First-principles data

When a (001) slab of C49 TiSi2 in Cmcm (5.4 Å thin film) is calculated with DFT-LDA (remark: doubtful: it includes the strain energy of another functional's geometry), the surface energy is 2.08 J/m².
We ran mBJ on an In_Ga center in ordered Al0.75Ga0.25As in P-43m (sublattice concentration 1/4) and found that its computed widest gap near the Fermi level is 1.945 eV and its computed gap between filled and empty levels is 1.945 eV. Experimentally, undoped Al0.75Ga0.25As (alloy, F-43m) has a band gap of 2.0 eV (300 K, indirect, Schottky barrier photoresponse).
When Al4Sb3Bi in Pmm2 is calculated with DFT (PBEsol), the formation energy is -0.05 eV per atom.
When Ga3NPAs in Cm is calculated with MACE-MPA-0 (machine-learned potential), the lowest optical phonon at the zone centre (negative if imaginary) is 86.28 cm⁻¹.